Computed values

DD-r2SCAN run on monoclinic hafnium dioxide, Bi_Hf center, total magnetization (μB): 0 for q = +1, 1 for q = 0 (remark: one charge is never the lowest (negative U); such barriers missed their lab check, and real ones can be far lower) finished: classical e⁻ capture barrier (CCD curve crossing, q_initial = +1) = 1.66 eV, ΔEb for e⁻ capture (Marcus), initial charge state +1 = 1.76 eV